We ran r²SCAN on amorphous (HfO2)0.586(Ta2O5)0.172(Nb2O5)0.102(ZrO2)0.14 (remark: a learned potential made the glass) and found that its static relative permittivity εr is 19.0.
We ran r2SCAN+rVV10 on amorphous Zn56In28Si16 oxide (remark: a learned potential made the glass) and found that its density (d) is 5.435 g/cm^3, its elastic modulus (E) is 91.7 GPa, its avg. CN of cations is 4.61, its bond length averaged over all bonds is 1.996 Å and its formation energy is -1.92 eV per atom.
When amorphous (In2O3)0.835(SiO2)0.165 is calculated with r2SCAN+rVV10 (remark: a learned potential made the glass), the density (d) is 6.520 g/cm^3, the elastic modulus (E) is 104 GPa, the avg. CN of cations is 5.49, the bond length averaged over all bonds is 2.123 Å and the formation energy is -1.90 eV per atom.
We ran r²SCAN on amorphous (ZnO)0.87(Al2O3)0.13 (remark: a learned potential made the glass) and found that its static relative permittivity εr is 11.7.